DFT results

We ran MACE-MPA-0 (machine-learned potential) on FeRuRh8Ni2 in Cm, #8 and found that its formation energy is 0.0 eV per atom.

We ran PET-OMAD-S (machine-learned potential) on Li4Ti4Pt4AlGa3 in I4mm and found that its formation energy is -0.5 eV per atom.

We ran LDA on MgN6 in Fddd (remark: doubtful: it includes the strain energy of another functional's geometry) and found that its formation energy is -0.2 eV per atom.

We ran HSE06 on Co5Cu7 in Cmmm (remark: doubtful: it includes the strain energy of another functional's geometry) and found that its formation energy is 0.0 eV per atom.